First-principles data

Li2CuSn (space group F-43m)
functional: r²SCAN
density: 5.32 g/cm3
formation energy ΔEcp relative to the most competing phases: -11 meV/atom
atomisation energy per atom: 2.91 eV/atom
electronic density of states at the Fermi level N(EF): 0.25 per eV per atom